First-principles data

| Crystal | Theory | Remark | Hole injection barrier [eV] |
|---|---|---|---|
| crystalline Ti₃HfC₄/amorphous HfO₂ stack, with 4.5 interfacial O atoms per nm² | r²SCAN with HSE06 band edges | a learned potential made the glass; doubtful | 4.315 |